DFT results

Crystal; experiment; Functional; Remark; Valence offset (film less substrate) [eV]; Conduction offset (film less substrate) [eV]
Fm-3m BaSe(100) on Fm-3m KBr(100); -; r2SCAN+rVV10 with HSE06 band edges; -; 1.94; -0.909
Pm-3m ScF3(110) on Fm-3m LiF(100), fit 2; -; r2SCAN+rVV10 with HSE06 band edges; -; 0.342; -2.71
SiGe(110) covered by hexagonal Si₃N₄(101̄0); -; r2SCAN+rVV10 with HSE06 band edges; -; -2.05; 2.74
cubic ZnS(110) covered by ThO₂(110); -; r2SCAN+rVV10 with HSE06 band edges; -; -1.88; 0.743
Fm-3m RbCl(100) on Pnma Rb2ZnCl4(001); -; r2SCAN+rVV10 with HSE06 band edges; -; 0.188; 0.517
Zr₃GeO₈(001) covered by BiGaO₃(100); -; r2SCAN+rVV10 with HSE06 band edges; -; 0.726; -2.05
Ba₃Nb₂O₈(0001) covered by InSe(0001) (P6₃/mmc); -; r2SCAN+rVV10 with HSE06 band edges; -; 0.247; -4.82
Cm AlGa3N4(010) [wurtzite (11-20)] on F-43m SiGe(110); -; r2SCAN+rVV10 with HSE06 band edges; -; -2.10; 0.629
Rb₂Se(111) covered by ZnGa₂O₄(111); -; r2SCAN+rVV10 with HSE06 band edges; -; -1.09; 0.703
GaAs(110) covered by Ge(110); "the interface of GaAs with Ge: conduction band offset 0.15 eV (in size, p-Ge on n- or p-GaAs, current-voltage); the interface of Ge with GaAs: valence band offset 0.56 eV (in size)"; r2SCAN+rVV10 with HSE06 band edges; -; 0.589; -0.0463
InGaSb₂(100) [zincblende (110)] covered by BaF₂(110); -; r2SCAN+rVV10 with HSE06 band edges; -; -5.59; 3.13
Fm-3m SrSe(100) on I4/mmm Ca4As2O(001); -; r2SCAN+rVV10 with HSE06 band edges; -; -1.17; -0.0926
Fm-3m CaO(100) on I-42d CaGeN2(001); -; r2SCAN+rVV10 with HSE06 band edges; -; -1.29; 0.0167
Fm-3m SrTe(100) on F-43m CdTe(100); -; r2SCAN+rVV10 with HSE06 band edges; -; -0.420; 0.486
Ta₂O₅(111) covered by InNbO₄(010); -; r2SCAN+rVV10 with HSE06 band edges; -; -0.275; -0.0929
4H SiC(101̄0) covered by hexagonal GaN(101̄0); -; r2SCAN+rVV10 with HSE06 band edges; -; -0.648; -0.590
CuGaS₂(110) covered by CaTiO₃(001), lattice match 2; -; r2SCAN+rVV10 with HSE06 band edges; -; -2.88; -1.14
trigonal SiO₂(101̄1) covered by SrF₂(110), lattice match 2; -; r2SCAN+rVV10 with HSE06 band edges; -; -1.50; -0.291
rhombohedral Ga₂O₃(101̄1) covered by BeSiN₂(010); -; r2SCAN+rVV10 with HSE06 band edges; -; 1.54; 3.40
rhombohedral Ga₂O₃(011̄2) covered by Sr₃V₂O₈(0001); -; r2SCAN+rVV10 with HSE06 band edges; -; -0.318; 0.281
Sr₃SiO₅(110) covered by hexagonal GaN(101̄0); -; r2SCAN+rVV10 with HSE06 band edges; -; 0.141; -2.27
TiO₂(100) (P4₂/mnm) covered by ZrSiO₄(110), lattice match 2; -; r2SCAN+rVV10 with HSE06 band edges; -; -0.695; 2.42
GdTaO₄(001) covered by CaF₂(110), lattice match 3; -; r2SCAN+rVV10 with HSE06 band edges; 4f levels left out; -2.55; 1.34
SiGe(110) covered by La₂Si₂O₇(011); -; r2SCAN+rVV10 with HSE06 band edges; -; -2.38; 3.56